Task: estimate the PBEsol on r2SCAN geometries result for Sn diffusion by exchange with a vacancy in tantalum nitride (P-62m) (at a Ta lattice site with a paired Ta vacancy, rich limits bounded by the pure elements or by spontaneously forming vacancies, no competing compounds included) (remark: the same calculation in r2SCAN missed its lab check; may not be converged with the cell's size; diffusion in real samples may be far faster).
Answer: Ta-rich activation energy for diffusion via equilibrium vacancies 7.67 eV and N-rich activation energy for diffusion via equilibrium vacancies 4.98 eV

Q: What does optB86b-vdW on r2SCAN geometries give for Re diffusion by exchange with a vacancy in Sc-Al compound ScAl (Pm-3m) (at an Al lattice site with a paired Al vacancy, rich limits bounded by the pure elements or by spontaneously forming vacancies, no competing compounds included) (remark: the same calculation in r2SCAN missed its lab check; diffusion in real samples may be far faster)?
A: The Sc-rich activation energy for diffusion via equilibrium vacancies is 3.43 eV and the Al-rich activation energy for diffusion via equilibrium vacancies is 4.38 eV.

Task: estimate the PBEsol on r2SCAN geometries result for Co diffusion by exchange with a vacancy in Ru-Al compound Ru2Al3 (I4/mmm) (at a Ru lattice site with a paired Ru vacancy, rich limits bounded by the pure elements or by spontaneously forming vacancies, no competing compounds included) (remark: the same calculation in r2SCAN missed its lab check; an upper bound; diffusion in real samples may be far faster).
Answer: Ru-rich activation energy for diffusion via equilibrium vacancies 5.51 eV and Al-rich activation energy for diffusion via equilibrium vacancies 3.83 eV

Q: What does RPBE on r2SCAN geometries give for Pt migration by the vacancy mechanism in RhAl (Pm-3m) (on Rh's site, paired with a vacancy of Rh, rich limits set by the pure elements or spontaneous vacancies, ignoring other compounds) (remark: the same calculation in r2SCAN missed its lab check; an upper bound; diffusion in real samples may be far faster)?
A: The Rh-rich activation energy for diffusion via equilibrium vacancies is 4.60 eV and the Al-rich activation energy for diffusion via equilibrium vacancies is 3.01 eV.